Calculations on an O atom (neighbours Ga at 1.83 Å (which has 4 O), Zn at 1.87 Å (4 O), In at 2.18 Å (6 O)) in amorphous InGaZnO4 (defect-free, quenched sample 2, 1 eV broadening, energy scale calibrated to ZnO's measured peak) with LAK with a full core hole on r²SCAN geometries (remark: not checked against measurements; a learned potential made the glass) yield an O K-edge absorption cross section at the 1st of 4 peaks of 0.78 Mb, a maximum cross-section σ_max of O K-edge absorption peak 2 of 4 of 0.98 Mb, an O K-edge absorption cross section at the 3rd of 4 peaks of 0.42 Mb and an oxygen K-edge X-ray absorption cross section at peak 4 of 4 of 0.40 Mb.